α-Al₂O₃ in R-3c, no. 167, Cuᵢ–La_Al complex, charge 0, spin 1/2, about C1 symmetry, nucleus: O with 3 Al at 1.77 to 1.87 Å and 1 La at 2.18 Å, 2.38 Å from the atom with the most spin | r²SCAN on HSE06 geometries (remark: this charge is never the stable one) | ¹⁷O quadrupole coupling constant 3.37 MHz | Voronoi atomic spin population ρ 0.078 electrons
hydroxylated monoclinic HfO2(001), with 7.6 bridging OH per nm², then modified (OH replaced by Br: 3.8 per nm²), recoil ejection of HfBr from the surface, HfBr with its shared ligands kicked outward normal to the surface, its Hf bonded to 5 surface O atoms and its Br atoms making 1 bonds to surface Hf, Hf 2.60 Å under the uppermost atom, 1.06 nm², 0 K | PBEsol on r²SCAN geometries (remark: not checked against measurements) | frozen-fragment dissociation energy for loss of neutral HfBr 21.05 eV
F-terminated m-HfO₂(-111) (18.3 F nm⁻²), reaction Hf(NMe2)2* + 2 F* → Hf vacancy + HfF2(NMe2)2(g) at a top Hf atom (originally bonded to 6 F; already out on the surface, 6.3 Å from its lattice site), on a reconstructed surface, cell area 1.31 nm² | HSE06-D3(BJ)//r²SCAN+rVV10 (remark: not checked against measurements; includes a rearrangement of the surface; the surface has many rebuilt forms, and lower ones may exist; the surface is metastable, as it has a lower form) | ΔE_des of the etch product 2.86 eV
gaseous MoCl2(PMe3)2, name: dichlorobis(trimethylphosphine)molybdenum | binary-encounter-Bethe (BEB) theory on G0W0 levels//ωB97X-D3(BJ) (remark: not checked against measurements; a ground state's spin is unsure) | maximum total EI cross section 42.9 Å² | electron kinetic energy at the ionisation cross-section peak (E_peak) 65 eV